| Crystal | Space group | Method | D(EF) [per eV per atom] |
|---|---|---|---|
| monoclinic Ti3Pd4Cu2 | C2/c, No. 15 | r²SCAN | 0.52 |
| C3N | Cmmm | r²SCAN+rVV10 | 0.003 |
| orthorhombic MgGaAl6 | Amm2, No. 38 | r²SCAN | 0.33 |
| tetragonal Y2InSn | P4/mmm, No. 123 | r²SCAN | 0.65 |
| orthorhombic CoGa2 | Fddd, No. 70 | r²SCAN | 0.49 |
| trigonal Pt2In3 | P-3m1, No. 164 | r²SCAN | 0.20 |
| tetragonal La2AuAl7 | P4mm, No. 99 | r²SCAN | 0.24 |
| orthorhombic Ca2NiRhSn2 | Pmc21, No. 26 | r²SCAN | 0.49 |
| orthorhombic Sc3Co | Pnma, No. 62 | r²SCAN | 1.07 |
| La3SeS3 | R-3 | r²SCAN+rVV10 | 0.43 |
| orthorhombic Ca3Pt2Ga3 | Cmcm, No. 63 | r²SCAN | 0.55 |
| tetragonal Ti3GaC | P4/mbm, No. 127 | r²SCAN | 0.54 |
| triclinic Y3CoIn | P-1, No. 2 | r²SCAN | 0.61 |
| ScTi2AuN | P4/mmm | r²SCAN | 0.28 |
| YPdBC | P4/nmm | r²SCAN | 0.19 |
| rhombohedral Li4Y3PaSe8 | R-3m, No. 166 | r²SCAN | 0.35 |
| orthorhombic Sc3CoCu2 | Cmmm, No. 65 | r²SCAN | 0.64 |
| tetragonal La2Ir3PtAl4 | P-4m2, No. 115 | r²SCAN | 0.53 |
| monoclinic Y2RhZn | P21/m, No. 11 | r²SCAN | 0.70 |
| orthorhombic BiReO4 | Cmcm, No. 63 | r²SCAN | 0.17 |
| AuSb2As | Cm | r²SCAN | 0.34 |
| monoclinic Ti3TaMo | C2/m, No. 12 | r²SCAN | 1.17 |
| ScTa2Fe9 | R-3m | r²SCAN | 0.47 |
| Ca3NiGa3Si2 | P-62m | r²SCAN | 0.29 |